bare Cu(111) vs. a-Ta2O5 (4.7 OH/nm²), initial uptake of HfCl4 after the inhibitor bis(dimethylamino)dimethylsilane (100 Pa; a full layer wherever it stays), precursor partial pressure 10 Pa; transition-state theory on r2SCAN+rVV10 (no better than guessing on published processes) (remark: this method missed its lab check on sticking probabilities; first steps on ideal surfaces, not a film's selectivity; one patch of a glass that a learned potential made; the limits are for a further step that takes 1 s or no time; the slab has a lower form; this approach missed its lab check on selectivity); lower limit of log_10[R_uptake(Cu(111))/R_uptake(Ta2O5)] at 150 °C: 11.7; upper limit of log10 of the uptake rate on Cu(111) over that on Ta2O5 at 150 °C: 14.7